DFT-r2SCAN predicts that Fe1 Mn5 (Cmmm, orthorhombic) (remark: doubtful) has a calculated bandgap energy of 0.00 eV.
MS-PBEl gives Ta3Ni2 (I4/mmm) an electronic density of states near the Fermi level (within about 0.4 eV) of 0.782 states/eV per atom.
PET-OMat-S (machine-learned potential) gives Ir1 Rh1 Ta1 Zn1 (I-4m2, tetragonal) an enthalpy of formation of -0.58 eV per atom.
PET-OMat-S (machine-learned potential) predicts that Rh2PtTi2Al2 (R3m) (1 + 1 superlattice) has a bulk modulus K of 153 GPa.
DFT-PBEsol gives TiNiGeSi (Pm) an average distance from Ni to its 6 nearest neighbors of 2.403 Å.
TASK predicts that Al1 Fe3 Ge2 (P4/mmm, tetragonal) has an electronic density of states near the Fermi level (within about 0.4 eV) of 0.644 states/eV per atom.
SevenNet-0 (machine-learned potential) gives Ir1 Ni3 (Imm2, orthorhombic) a bulk modulus K of 239 GPa.
DFT-r2SCAN predicts that Ag1 As1 Ga3 P1 Se2 (Pmm2, orthorhombic) (3 + 3 superlattice) has an enthalpy of formation of -0.49 eV per atom.
DFT-PBEsol gives As1 Sb1 Si1 Zn1 (I212121, orthorhombic) (1 + 1 superlattice) a mean atomic volume of 24.2 Å³/atom.
DFT (LDA) gives Co1 In1 Mg1 Ni1 (F-43m, cubic) a magnetic moment per atom of 0.00 Bohr magnetons per atom.
DFT-PBEsol gives Pt4 Sn1 U1 (F-43m, cubic) a mean atomic volume of 17.9 Å³/atom.
DFT-r2SCAN gives ordered Cd0.5Hg0.5Se0.25Te0.75 (P3m1, trigonal) (2 + 2 superlattice) an enthalpy of formation of -0.40 eV per atom.
r2SCAN+SOC gives Hf2 Hg1 N1 (P63/mmc, hexagonal) a mean atomic volume of 16.5 Å³/atom.
DFT-PBEsol gives Ag1 Cd1 Y2 (Fm-3m, cubic) a mean atomic volume of 24.1 Å³/atom.
DFT-HSE06 gives Ag2 In1 (Cmcm, orthorhombic) a mean atomic volume of 19.2 Å³/atom.
PBEsol+DMFT predicts that Co2HfSiGe (P4/mmm) (2 + 2 superlattice) has a largest lasting magnetic moment of any d shell in the paramagnetic regime of 0.125 μ_B, a maximum instantaneous local moment of a d shell of 1.364 μ_B and an effective mass enhancement of 1.263.